We ran r²SCAN+rVV10 on a 5-atom Sb cluster on monolayer MoS2 (lowest form found, unreacted with the surface) (remark: this method missed its lab check) and found that its average adatom–adatom binding energy per atom of the cluster, isolated-adatom reference (positive = attractive) is 1.99 eV, its E_detach (one atom to an isolated adatom) is 1.39 eV, its E_bind per atom, free-atom reference (positive = stable) is 2.26 eV and its E_3 + E_2 − EN (adsorbed clusters, N the total number of atoms) is 2.32 eV.
When an isolated Ta⁰–Tl⁰ atom pair (for the lowest-energy unrestricted determinant found) is calculated with scalar-relativistic r²SCAN (remark: spin-contaminated, so the true ground state's may differ), the net number of unpaired electrons at 0.9 Å is 2 and the net number of unpaired electrons at 1 Å is 2.